LaRhC(101) surface (space group P4_2/mmc)
functional: r²SCAN
electron work function: 2.76 eV

LiCa2Ga2N2H (space group I4/mmm)
functional: r²SCAN
calculated density: 3.63 g cm⁻³
cohesive energy per atom: 3.60 eV/atom
density of states at the Fermi level: 0.106 per eV per atom

BiMnPtO5 (space group Pbam)
functional: r²SCAN
average volume per atom: 12.3 Å3/atom

RbBa2Al5Si3O16(011) surface (space group P1)
functional: r²SCAN
remark: may be polar
surface energy σ: 1.30 J/m²